Computed values

magnesia (MgO), freestanding sheet by HSE06 -> computed electronic band gap 4.28 eV
Pb₃ZrTi₂O₉ [Pm] by SevenNet-l3i5 (machine-learned potential) -> ΔEf -2.35 eV/atom